Computed values

## Hf2Ta2NbC5 (I4/mmm), neutral Ta vacancy, 50-atom cell
DFT-r2SCAN results
mean outward shift of the defect site's first shell of neighbours: 0.087 Å
largest shift of a host atom: 0.175 Å

## trititanium aluminide (P63/mmc), Y_Ti center, 1 of 18 replaced
DFT (LDA) results
calculated gap between filled and empty levels: 0.000 eV